formula; method; remark; thermochemical threshold Eth(0 K) [eV]
reaction SiCl2(g) + e⁻ → SiCl(g) + Cl⁻(g); r2SCAN-D4//ωB97X-D3(BJ); not checked against measurements; 0.86